{"formula": "HfMnIrGe", "sg": "F-43m", "xc": "MACE-MPA-0+D3(BJ) (machine-learned potential)", "bulk modulus [GPa]": 193}
{"formula": "Co6SnTeSe", "sg": "I4mm", "case": "spin polarization neglected", "xc": "HSE06", "theoretical band gap [eV]": 0.00}
{"formula": "PtCo3Al4", "sg": "P4/mmm", "xc": "rSCAN", "remark": "doubtful: it includes the strain energy of another functional's geometry", "formation energy [eV/atom]": -0.66}
{"formula": "SrCaIrAuIn4", "sg": "P1", "case": "+2% isotropic strain within the (001) plane", "xc": "vdW-DF-C09", "theoretical band gap [eV]": 0.00}
{"formula": "4Hb-tantalum disulfide", "case": "+1.5% isotropic strain within the (0001) plane", "xc": "r²SCAN+rVV10", "density of states within about 0.4 eV of the Fermi level [states/eV per atom]": 0.530}
{"formula": "ZnPd3", "sg": "P63/mmc", "case": "in the MnPd3 lattice", "xc": "PBEsol", "density of states within about 0.2 eV of the Fermi level [states/eV per atom]": 1.089}
{"formula": "beta-molybdenum digermanide", "xc": "r2SCAN", "bulk modulus [GPa]": 176}
{"formula": "C8H5ClN4", "sg": "P-1", "case": "under an applied pressure of 3 GPa", "xc": "HISS", "theoretical band gap [eV]": 3.62}
{"formula": "HfZrW2Se2Te6", "sg": "Pm", "xc": "sX-LDA", "theoretical band gap [eV]": 0.00}
{"formula": "AuScO2", "sg": "R-3m", "xc": "r2SCAN", "elastic constant C13 [GPa]": 112.9, "elastic constant C33 [GPa]": 383.0, "elastic constant C44 [GPa]": 18.02, "Poisson's ratio (Hill average)": 0.365, "longitudinal speed of sound in a polycrystal [km/s]": 5.037, "transverse speed of sound in a polycrystal [km/s]": 2.319}
{"formula": "chalcopyrite lithium indium telluride", "xc": "PBEsol0", "theoretical smallest direct gap [eV]": 2.774, "experiment": "band gap = 1.5 eV (tetragonal, direct)"}
{"formula": "LiSc2BiO6", "sg": "R3", "case": "ε_biax = -2.25% in the (0001) plane, all other strains zero", "xc": "PBEsol", "remark": "doubtful: two programs disagree under PBEsol", "energy relative to the unstrained cell [meV/atom]": 12.40}
{"formula": "SrSc2HfO6", "sg": "P4/mmm", "xc": "r2SCAN", "formation energy [eV/atom]": -3.14}
{"formula": "MnFe2SiGe", "sg": "Pmm2", "xc": "HSE06", "remark": "doubtful: it includes the strain energy of another functional's geometry", "energy relative to the P2/m order [meV/atom]": -2.080}
{"formula": "L21 NbCo2Al", "case": "-1% [001] uniaxial strain", "xc": "LDA+SOC", "theoretical band gap [eV]": 0.00}
{"formula": "Fe5Ni6Ge", "sg": "C2/m", "xc": "MACE-MPA-0 (machine-learned potential)", "formation energy [eV/atom]": -0.09}
{"formula": "fluorite calcium fluoride", "case": "-3% isotropic strain within the (110) plane", "xc": "PBEsol", "electron effective mass [m_e]": 0.55}
{"formula": "ordered Hf0.5Zr0.5Fe2", "sg": "F-43m", "xc": "HSE06", "magnetic moment [μB/atom]": 1.31}
{"formula": "HgZn2S2Se", "sg": "R3m", "xc": "Stillinger-Weber (force field)", "shear modulus (Hill average) [GPa]": 25.85, "Young's modulus (Hill average) [GPa]": 69.72, "elastic constant C11 [GPa]": 107.4, "elastic constant C12 [GPa]": 58.08, "elastic constant C13 [GPa]": 58.71, "elastic constant C33 [GPa]": 126.4}
{"formula": "Gd2B3C2", "sg": "Cmmm", "xc": "PBEsol", "magnetic moment [μB/atom]": 2.02}
{"formula": "W8SiC3", "sg": "R-3m", "xc": "rMS-RPBEl", "density of states within about 0.4 eV of the Fermi level [states/eV per atom]": 0.587}
{"formula": "B11 TiAu", "case": "+1.6% [001] uniaxial strain", "xc": "PBEsol+DMFT", "largest lasting moment of a d shell in the paramagnet [μB]": 0.099, "largest instantaneous moment of a d shell [μB]": 1.657, "mass enhancement of the quasiparticles": 1.146}
{"formula": "Zn2GeSiP4", "sg": "I-4", "xc": "HSE06", "remark": "doubtful: it includes the strain energy of another functional's geometry", "formation energy [eV/atom]": -0.32}
{"formula": "BaAu2", "sg": "Imma", "case": "in the BaHg2 lattice", "xc": "HSE06", "density of states within about 0.4 eV of the Fermi level [states/eV per atom]": 0.287, "shear modulus (Hill average) [GPa]": 13.77, "Young's modulus (Hill average) [GPa]": 34.35, "Poisson's ratio (Hill average)": 0.247, "longitudinal speed of sound in a polycrystal [km/s]": 2.110, "transverse speed of sound in a polycrystal [km/s]": 1.223}
{"formula": "Y2NiGa", "sg": "P4/mmm", "xc": "PBEsol", "density of states within about 0.2 eV of the Fermi level [states/eV per atom]": 0.634, "mean Fermi velocity [10⁵ m/s]": 3.890}
{"formula": "Ga3AlNBi3", "sg": "Pmm2", "xc": "HSE06", "volume [Å³/atom]": 25.1}
{"formula": "Zr3W3C5", "sg": "Cm", "case": "ε_biax = +2% in the (001) plane, all other strains zero", "xc": "rev-vdW-DF2", "density of states within about 0.4 eV of the Fermi level [states/eV per atom]": 0.392, "energy relative to the unstrained cell [meV/atom]": 15.91, "mean in-plane stress, positive in tension [GPa]": 9.687}
{"formula": "Be5Fe", "sg": "F-43m", "xc": "PBEsol+DMFT", "remark": "doubtful: differences from other cells or methods may come from unequal k-meshes, smearings or other settings", "mass enhancement of the quasiparticles": 1.772}
{"formula": "SrSnO3", "sg": "Imma", "case": "-2% biaxial strain in the (100) plane", "xc": "HSE06", "theoretical band gap [eV]": 3.81, "experiment": "unstrained SrSnO3 (Pnma): band gap = 4.0 eV (approximate value)"}
{"formula": "Y4Hf3", "sg": "I4/mmm", "case": "+3% isotropic strain within the (001) plane", "xc": "r2SCAN", "lattice constant a [Å]": 3.383, "lattice constant c [Å]": 34.51, "density [g/cm³]": 7.492, "mean distance to the nearest neighbour [Å]": 3.282, "shortest distance from Hf to its first shell of neighbours [Å]": 3.114, "longest distance from Hf to its first shell of neighbours [Å]": 3.383}
{"formula": "CaZrTeO6", "sg": "P312", "xc": "BEEF-vdW", "formation energy [eV/atom]": -2.38}
{"formula": "molybdenum dioxide (MoO2)", "sg": "Fm-3m", "xc": "PBEsol", "magnetic moment [μB/atom]": 0.67}